When M'-YTaO4 is calculated with HSE, the magnetization M is 0.0 μB/atom.
When PdAuH (space group R3m) is calculated with r²SCAN, the magnetization M is 0.0 μB/atom.
When Zn2TeS (space group I-42d) is calculated with r²SCAN, the magnetization M is 0.0 μB/atom.
When Tl2HgSiSe4 (space group I-42m) is calculated with r2SCAN+rVV10, the magnetization M is 0.0 μB/atom.
When YScZrB6 (space group P6mm) is calculated with r²SCAN, the magnetization M is 0.0 μB/atom.
When Be5O2N2 (space group P6_3/mmc) is calculated with r²SCAN, the magnetization M is 0.0 μB/atom.
When Rb3KBi4O12 (space group P4/mmm) is calculated with r²SCAN, the magnetization M is 0.0 μB/atom.
We ran HSE on La2NiH6 (space group I4/mmm) and found that its magnetization M is 0.0 μB/atom.
We ran r2SCAN+rVV10 on InSiPS (space group P6_3mc) and found that its magnetization M is 0.0 μB/atom.
When HfTiO4 (space group Cmmm) is calculated with r2SCAN+U, the magnetization M is 0.0 μB/atom.
When AgO (space group P4_2/mmc) is calculated with r²SCAN, the magnetization M is 0.0 μB/atom.
We ran HSEsol on Ag3Sn5P6 (space group I-43m) and found that its magnetization M is 0.0 μB/atom.
We ran r2SCAN+rVV10 on KAcTe2 (space group P6_3/mmc) and found that its magnetization M is 0.0 μB/atom.
We ran r²SCAN on In3SnO6 (space group Ia-3) and found that its magnetization M is 0.0 μB/atom.
We ran r2SCAN+U on Ba4SrFeTa2O12 (space group C2/m) and found that its magnetization M is 0.0 μB/atom.
When ScAl6N7 (space group P63) is calculated with r²SCAN, the magnetization M is 0.0 μB/atom.
When MoCr2C (space group Cmcm) is calculated with r²SCAN, the magnetization M is 0.0 μB/atom.
When TaNb5Ga2 (space group P-4m2) is calculated with GGA-PBEsol, the magnetization M is 0.0 μB/atom.
We ran r²SCAN on Os8Al4Ge3Si6 (space group C2/c) and found that its magnetization M is 0.0 μB/atom.
We ran r2SCAN+rVV10 on TeSeO4 (space group Cc) and found that its magnetization M is 0.0 μB/atom.
When SiC2 (space group P4_32_12) is calculated with r2SCANh, the magnetization M is 0.0 μB/atom.
When HgZnTe2 (space group P-4m2) is calculated with r²SCAN, the magnetization M is 0.0 μB/atom.
When LaGe (space group Cmcm) is calculated with r²SCAN, the magnetization M is 0.0 μB/atom.
We ran r²SCAN on Bi2Pt2O7 (space group Fd-3m) and found that its magnetization M is 0.0 μB/atom.